Computed values

1. α-cristobalite SiO₂(101) surface with 4.9 single silanol groups/nm², reaction Mg-O-H* + SiCl4 → Mg-O-SiCl3* + HCl (next cycle's ligand exchange; following O-H* + MgCp2 → O-Mg(C5H5)* + CpH and then O-Mg(C5H5)* + H2O → O-Mg(OH)* + CpH; the grafted Mg is bonded to two O and one OH of the surface), 1.63 nm² cell: rev-vdW-DF2//r2SCAN+rVV10 (remark: not checked against measurements; the starting surface has a lower form) adsorption energy before reaction (negative if bound) -1.29 eV, reaction energy (from the separated reactants to the separated products) -0.64 eV, reaction energy (from the separated reactants to the separated products, at the best site found) -0.83 eV, reaction energy (from the separated reactants to the adsorbed products, before desorption) -1.07 eV, desorption energy of the gaseous product 0.43 eV
2. HfO₂ (amorphous, OH coverage 6.7 nm⁻²), reaction O-TiCl3* + H2O → O-TiCl2(OH)* + HCl (co-reactant's ligand exchange; following O-H* + TiCl4 → O-TiCl3* + HCl; the grafted Ti is bonded to one O and one OH of the surface), 1.19 nm² cell: HSE06-D3(BJ)//r2SCAN+rVV10 (remark: not checked against measurements; one patch of a glass that a learned potential made) adsorption energy before reaction (negative if bound) -0.59 eV, reaction energy (from the separated reactants to the separated products) 0.07 eV, reaction energy (from the separated reactants to the adsorbed products, before desorption) -0.50 eV, desorption energy of the gaseous product 0.58 eV
3. diamond(100)(2×1) with each dimer atom capped by one F, etch step H(g) → H (on its neighbour C), with the surface's C-C parted (the first reaction of H• near the C-C back bond of (*C)2(*CF)CF), 1.01 nm² cell: RPBE//r2SCAN+rVV10 (remark: not checked against measurements) adsorption energy before reaction (negative if bound) 0.02 eV, reaction energy (from the separated reactants to the product) 0.91 eV
4. Si(100)-(2×1), with one H on each dimer atom, reaction Si-H* + Al(acac)3 → Si-Al(acac)2* + Hacac (ligand exchange on a hydrogen-ended surface), 1.18 nm² cell: r2SCAN+rVV10 (remark: not checked against measurements) adsorption energy before reaction (negative if bound) -0.68 eV, reaction energy (from the separated reactants to the separated products) 1.36 eV, reaction energy (from the separated reactants to the adsorbed products, before desorption) 1.55 eV
5. non-crystalline Si₂N₂O with functional groups at areal densities of 1.7 nm⁻² (NH₂), 3.4 nm⁻² (OH) and 3.4 nm⁻² (NH), etch step (*N)(*O)2Si(NH2) + H2O(g) → (*N)(*O)Si(NH2)(OH) + *OH (H2O breaking the Si-O back bond), at the Si that starts bonded to O at 1.63, O at 1.64, N at 1.71 and N at 1.72 Å, whose 1.63 Å bond breaks, 1.18 nm² cell: r2SCAN+rVV10 (remark: not checked against measurements; one patch of a glass that a learned potential made; one site of one small amorphous model; the surface is metastable, as it has a lower form) adsorption energy before reaction (negative if bound) -0.92 eV, reaction energy (from the separated reactants to the product, at the best site found) -0.26 eV
6. F-Ge(100) surface (2×1, 1 F on each dimer atom), etch step (*Ge)2(*GeF)GeF + Cl2(g) → (*Ge)2GeClF + *GeClF (Cl2 breaking the Ge-Ge dimer bond), 1.28 nm² cell: rev-vdW-DF2//r2SCAN+rVV10 (remark: not checked against measurements) adsorption energy before reaction (negative if bound) -0.24 eV, reaction energy (from the separated reactants to the product) -3.16 eV
7. chlorinated α-Al₂O₃(0001), with 5.1 terminal Cl and 5.1 bridging OH per nm², reaction O-H* + Hf(NEtMe)4 → O-Hf(NEtMe)3* + HNEtMe (first ligand exchange), 1.37 nm² cell: HSE06-D3(BJ)//r2SCAN+rVV10 (remark: not checked against measurements) adsorption energy before reaction (negative if bound) -0.70 eV, reaction energy (from the separated reactants to the separated products, at the best site found) -1.35 eV
8. Si₀.₅Ge₀.₅(100)(2×1) with two F per dimer (one on each atom), etch step (*Ge)(*Si)GeF2 + HF(g) → (*Ge)GeF3 + *SiH (HF breaking the Ge-Si back bond; once the site has reacted with 1 F2), at the Ge that starts bonded to F at 1.72, F at 1.78, Si at 2.40 and Ge at 2.43 Å, whose 2.40 Å bond breaks, 1.22 nm² cell: HSE06-D3(BJ)//r2SCAN+rVV10 with a CCSD(T) cluster correction (remark: not checked against measurements; one random arrangement of the alloy) adsorption energy before reaction (negative if bound) -0.43 eV, reaction energy (from the separated reactants to the product) -0.14 eV
9. α-AlF3(01-12) at its fivefold site, ligand transfer F* + AlCl(CH3)2 → Cl* + AlF(CH3)2, which hands Cl to a top Al atom (originally bonded to 5 F; already with 1 Cl in place of as many F), 1.92 nm² cell: HSE06-D3(BJ)//r2SCAN+rVV10 (remark: not checked against measurements; other bonds change too) adsorption energy before reaction (negative if bound) -1.75 eV
10. (0001) surface of β-Si₃N₄ covered with NH₂ (6.0 nm⁻²) and NH (6.0 nm⁻²), reaction N-SiI3* + NH3 → N-SiI2(NH2)* + HI (co-reactant's ligand exchange; following N-H* + SiI4 → N-SiI3* + HI; the grafted Si is bonded to one NH of the surface), 1.50 nm² cell: RPBE//r2SCAN+rVV10 (remark: not checked against measurements) adsorption energy before reaction (negative if bound) 0.09 eV, reaction energy (from the separated reactants to the separated products) 0.11 eV, reaction energy (from the separated reactants to the separated products, at the best site found) -0.02 eV, reaction energy (from the separated reactants to the adsorbed products, before desorption) 0.14 eV, desorption energy of the gaseous product -0.02 eV
11. bare AlN(000-1)-2×2 surface with Al adatoms, reaction C3H8(g) → CH(CH3)2* + H* (dissociative adsorption; CH(CH3)2 goes to the Al adatom and H to the N rest atom) at an adatom and the nearest rest atom (bare Al and bare N), 1.00 nm² cell: ωB97M-V//r2SCAN+rVV10 (remark: not checked against measurements) adsorption energy before reaction (negative if bound) -0.72 eV, reaction energy (from the separated reactants to the product) -2.45 eV
12. clean (010) face of beta-Ga₂O₃, etch step SOCl2(g) → Cl (on 2 Ga) + SOCl (on 1 Ga and 1 O) (SOCl2 breaking its S-Cl bond), 1.37 nm² cell: HSE06-D3(BJ)//r2SCAN+rVV10 (remark: not checked against measurements; the surface is metastable, as it has a lower form) adsorption energy before reaction (negative if bound) -1.22 eV, reaction energy (from the separated reactants to the product) -3.26 eV
13. clean c(4×4)β-reconstructed AlAs(001) surface, reaction Al(CH3)3(g) → Al(CH3)2* + CH3* (dissociative adsorption) at the two atoms of one dimer (bare As and bare As), the dimer is the middle one of its block, 1.28 nm² cell: HSE06-D3(BJ)//r2SCAN+rVV10 (remark: not checked against measurements) adsorption energy before reaction (negative if bound) -0.81 eV, reaction energy (from the separated reactants to the product) -1.45 eV
14. hydroxylated rutile SnO₂(110) with 4.7 terminal OH and 4.7 bridging OH per nm², reaction O-H* + Sn(hmds)2 → O-Sn(hmds)* + SiMe3(NHSiMe3) (first ligand exchange; hmds = bis(trimethylsilyl)amido), 1.29 nm² cell: rev-vdW-DF2//r2SCAN+rVV10 (remark: not checked against measurements; sensitive to the slab's thickness) adsorption energy before reaction (negative if bound) -1.13 eV, reaction energy (from the separated reactants to the separated products, at the best site found) -1.47 eV
15. (110) face of GaAs with no preadsorbed species, etch step CH3F(g) → CH3 (on 1 As) + F (on 1 Ga) (CH3F breaking its C-F bond), 1.35 nm² cell: RPBE//r2SCAN+rVV10 (remark: not checked against measurements) adsorption energy before reaction (negative if bound) 0.06 eV, reaction energy (from the separated reactants to the product) -0.87 eV
16. GaN(10-10), with one NH2 on each top Ga and one H on each top N, reaction NH2* + HCOOH → O2CH* + NH3 (surface group's replacement), 0.99 nm² cell: HSE06-D3(BJ)//r2SCAN+rVV10 (remark: not checked against measurements) adsorption energy before reaction (negative if bound) -0.48 eV, reaction energy (from the separated reactants to the separated products) -0.57 eV, reaction energy (from the separated reactants to the separated products, at the best site found) -0.71 eV, reaction energy (from the separated reactants to the adsorbed products, before desorption) -1.00 eV, desorption energy of the gaseous product 0.43 eV
17. β-ZrF4(100), ligand transfer F* + SiHCl(CH3)2 → H* + SiFCl(CH3)2, which hands H to a top Zr atom (originally bonded to 6 F), 1.54 nm² cell: RPBE//r2SCAN+rVV10 (remark: not checked against measurements) adsorption energy before reaction (negative if bound) 0.40 eV, reaction energy (from the separated reactants to the separated products) 1.14 eV, reaction energy (from the separated reactants to the adsorbed products, before desorption) 1.08 eV, desorption energy of the gaseous product 0.06 eV
18. clean InP(111)A-(2×2) surface, reaction CCl4(g) → CCl3* + Cl* (dissociative adsorption; CCl3 goes to the P atom and Cl to the In atom) at two bonded surface atoms (bare In and bare P), 1.80 nm² cell: HSE06-D3(BJ)//r2SCAN+rVV10 (remark: not checked against measurements) adsorption energy before reaction (negative if bound) -0.56 eV, reaction energy (from the separated reactants to the product) -1.22 eV
19. InF3(01-12), ligand transfer F* + AlCl3 → Cl* + AlFCl2, which hands Cl to a top In atom (originally bonded to 6 F), 1.17 nm² cell: rev-vdW-DF2//r2SCAN+rVV10 (remark: not checked against measurements) adsorption energy before reaction (negative if bound) -2.22 eV, reaction energy (from the separated reactants to the separated products) -0.59 eV, reaction energy (from the separated reactants to the adsorbed products, before desorption) -1.75 eV, desorption energy of the gaseous product 1.15 eV
20. LiF(100), ligand transfer F* + WCl6 → Cl* + WFCl5, which hands Cl to a top Li atom (originally bonded to 5 F), 1.18 nm² cell: RPBE//r2SCAN+rVV10 (remark: not checked against measurements) adsorption energy before reaction (negative if bound) 0.27 eV, reaction energy (from the separated reactants to the separated products) 0.20 eV, reaction energy (from the separated reactants to the adsorbed products, before desorption) 0.45 eV, desorption energy of the gaseous product -0.26 eV
21. (100) HfF₄, ligand transfer F* + SiCl3(CH3) → Cl* + SiFCl2(CH3), which hands Cl to a top Hf atom (originally bonded to 6 F), 1.52 nm² cell: rev-vdW-DF2//r2SCAN+rVV10 (remark: not checked against measurements) adsorption energy before reaction (negative if bound) -0.54 eV, reaction energy (from the separated reactants to the separated products) -0.22 eV, reaction energy (from the separated reactants to the adsorbed products, before desorption) -0.52 eV, desorption energy of the gaseous product 0.30 eV
22. hydroxylated wurtzite ZnO(0001) with 5.6 bridging OH/nm², reaction OH* + H2S → SH* + H2O (surface group's replacement), 1.08 nm² cell: r2SCAN+rVV10 (remark: not checked against measurements; the polar slab has an unscreened field) adsorption energy before reaction (negative if bound) -0.45 eV, reaction energy (from the separated reactants to the separated products, at the best site found) -0.61 eV
23. unpassivated, adsorbate-free Ge(001) surface, 2×1, reaction AsH3(g) → AsH2* + H* (dissociative adsorption; AsH2 goes to the Ge atom and H to the P atom) at the two atoms of one dimer (bare Ge and bare P), 2.56 nm² cell: r2SCAN+rVV10 (remark: not checked against measurements; the adsorbed state is at another site) adsorption energy before reaction (negative if bound) -0.87 eV